Calculated properties

gaseous AsMe2(OtBu)⁺, doublet, cation of: (tert-butoxy)dimethylarsine by ωB97X-D3(BJ) -> shortest distance from the central arsenic atom to a ligand carbon atom 1.910 Å, max. central atom-ligand distance d(As-C) 1.925 Å, As–O distance 1.708 Å, C-As-C bond angle 110 degrees, min ∠C-As-O 102 degrees, largest carbon–arsenic–oxygen bond angle 113 degrees